Simulation summary

B at the Σ9 (221)[1-10] symmetric tilt grain boundary in fcc Cu (most stable interstitial site, one solute atom per 0.77 nm²) was studied in r2SCAN (remark: this method missed its lab check), where its E_seg relative to an interstitial site in bulk Cu (negative if bound) equals -1.36 eV.